compound, symmetry, system, method, remark, "binding energy of interstitial Br to the vacancy (positive if they attract, without zero-point energy) [eV]", "binding energy of interstitial Br to the vacancy (positive if they attract, with zero-point energy from r2SCAN) [eV]"
ZrN, Fm-3m, "Br trapped at a vacancy of N, Br next to 6 Zr and 12 N", PBEsol on rescaled r2SCAN geometries, "not checked against measurements; the small cell strains the interstitial, raising its energy", 6.14, 6.14
PtAl2, #225, "bromine trapped by the platinum vacancy, Br coordinated by 8 Al", PBEsol on rescaled r2SCAN geometries, "not checked against measurements; the lowest interstitial has a host atom off its site, which may take a high barrier to reach; in the undisturbed crystal it would dissolve less, bind to vacancies much more strongly and perhaps move faster", 2.11, 2.11
AuAl2, Fm-3m, "Br trapped at a vacancy of Al, Br next to 4 Au and 6 Al", PBEsol on rescaled r2SCAN geometries, "not checked against measurements; the lowest interstitial has a host atom off its site, which may take a high barrier to reach; in the undisturbed crystal it would dissolve less, bind to vacancies much more strongly and perhaps move faster", 2.66, 2.66
TiAl, #123, "bromine trapped by the titanium vacancy, Br with 4 Ti and 8 Al neighbors", r2SCAN+rVV10 on rescaled r2SCAN geometries, "not checked against measurements; run without spin, though r2SCAN would give the crystal moments", 3.79, 3.81